Computed values

| formula | symmetry | case | functional | remark | isotropic ⁶⁹Ga hyperfine coupling a [MHz] | axial ⁶⁹Ga hyperfine coupling b (A∥ = a + 2b) [MHz] |
|---|---|---|---|---|---|---|
| cubic GaAs | - | Si-on-Ga substitution complexed with an As monovacancy, charge +1, spin 1/2, about Cs symmetry, nucleus: Ga with 3 As at 2.49 to 2.59 Å, 3.73 Å from the atom with the most spin, mean of 2 alike | r2SCAN on HSE06 geometries | this charge is never the stable one; the isotropic part lacks core polarization; in a test radical the isotropic part was over 25% off the all-electron value | 268 | 9.53 |
| wurtzite GaN | P63mc | Ca-on-Ga substitution complexed with a Si-on-Ga substitution, charge +1, spin 1/2, about C1 symmetry, nucleus: Ga with 4 N at 1.93 to 1.96 Å, 1.96 Å from the atom with the most spin | PBEsol on HSE06 geometries | the isotropic part lacks core polarization | -59.4 | 2.71 |